Calculated properties

- Ta2V3Si3 (Ibam), (141) surface: r2SCAN WF 4.3 eV
- Zr2CSe MAX phase (P63/mmc), (10-10) surface: PBEsol WF 3.6 eV
- ordered Hf₀.₂Zr₀.₈C (I4/mmm, No. 139), (001)-oriented surface: PBEsol WF 4.1 eV
- SiTaZr (Pnma, No. 62), (001)-oriented surface: r2SCAN WF 3.9 eV
- Al₃GdNi₂ (P6/mmm, No. 191), (101̄0)-oriented surface: r2SCAN WF 4.3 eV
- BiHgO₃ (R3̄c, No. 167), (011̄4)-oriented surface: r2SCAN WF 4.9 eV
- LuOsTm (Pnma, No. 62), (010)-oriented surface: r2SCAN WF 3.1 eV
- SnTi₂ (P6₃/mmc, No. 194), (101̄2)-oriented surface: r2SCAN WF 4.1 eV